Simulation summary

With PBEsol at r²SCAN's lattice, we obtain for C on O's site next to S on O's site in monoclinic HfO2 in P21/c (charge +4, at a 3-fold site of O, C1 symmetry, local vibrational mode: the 2nd highest of 3, mainly a stretch of O-C) (remark: its lab check passed, but had no case like this) a harmonic frequency of 1132 cm⁻¹. With HISS, we obtain for missing O atom with Cl added, near the boundary of amorphous SiO2 on amorphous InGaZnO4 (model 2) (within non-crystalline SiO2, 0.4 Å from interface no. 1) (remark: one site in one model; shallow levels aren't counted; includes a wider rearrangement of the stack) a stable charge q between the valence and conduction band edges of a-InGaZnO4 of 1 e. With LAK on r²SCAN geometries, we obtain for a Zn atom (bonded to 4 O; 2.58 Å from the defect) at interstitial H (charge -1; as a hydroxyl; nearest metals Zn at 2.4 Å, Zn at 2.4 Å, Zn at 2.6 Å, In at 2.6 Å and In at 2.7 Å) in amorphous mixed oxide of indium, gallium and zinc in the atomic proportions 3:1:2 (remark: such values missed their lab check; a learned potential made the glass; it may ionize in a larger cell; metals trap two of the electrons, and in HSE06 such forms are almost never as stable as charge +1) a ⁶⁷Zn NQCC (C_Q) of 17.1 MHz. Calculations on nitrogen replacing oxygen in alpha-Al2O3 in R-3c (ground-state configuration in each charge state) with r2SCAN meta-GGA (remark: not checked against measurements) yield a min eig(P_ij), elastic dipole tensor, q = -1, E_F − E_VBM = 0 (positive for expansion) of -0.7 eV, a middle eigenvalue of the elastic dipole tensor, charge state -1, E_F at the valence band maximum (positive for lattice expansion) of 7.3 eV and a maximum principal elastic dipole, charge -1, E_F − E_VBM = 0 (positive for expansion) of 9.2 eV.